Calculated properties

PBE gives a sheet of TiSn4S10 an IP of 6.44 eV.